First-principles data

compound, symmetry, case, theory, result
MgCa2O3, Immm, electrons in the conduction band, r²SCAN + spin-orbit coupling, maximum PF/τ at 300 K with a Seebeck coefficient of at least 100 μV/K in magnitude 7.9 ×10¹⁰ W/(m K² s); maximum PF/τ at 600 K with a Seebeck coefficient of at least 100 μV/K in magnitude 32 ×10¹⁰ W/(m K² s)
AgTi2P3O12, R-3c, -, DFT (r2SCAN), mean phonon frequency ⟨ω⟩ for Ag atoms 61 cm-1; mean phonon frequency ⟨ω⟩ for Ti atoms 322 cm-1; mean phonon frequency ⟨ω⟩ for P atoms 641 cm-1; mean phonon frequency ⟨ω⟩ for O atoms 498 cm-1